Computed values

[RPBE] Nb diffusion along the Σ13 symmetric tilt grain boundary of bcc Mo with boundary plane (431) and tilt axis [-111] (remark: the same calculation in r2SCAN missed its lab check): vacancy-mediated migration barrier of substitutional Nb on Mo sites along [-111], as an Nb–vacancy pair = 1.49 eV, vacancy-mediated migration barrier of substitutional Nb on Mo sites along [2-57], as an Nb–vacancy pair = 1.73 eV, Nb interstitial(cy) migration barrier along [-111] = 1.53 eV, Nb interstitial(cy) migration barrier along [2-57] = 1.53 eV